DFT results

## Rh₃CaGe₇ (space group R3̄c)
r²SCAN+rVV10 results
enthalpy of formation: -0.49 eV atom⁻¹

## In₃CuNa₂ (space group Cm)
r²SCAN results
enthalpy of formation: -0.14 eV atom⁻¹

## IrUGe (space group Pnma)
r²SCAN results
enthalpy of formation: -0.76 eV atom⁻¹

## Ba2CdTeO6 (space group R-3)
r²SCANh results
enthalpy of formation: -2.17 eV atom⁻¹